Simulation summary

LDA gives a (100)-oriented surface of ScPd2Cu (space group No. 139) (8.0 Å thick film) a computed VBM–CBM gap of 0.00 eV.
r²SCAN+SOC gives HfZr2N (space group Immm) a computed VBM–CBM gap of 0.00 eV.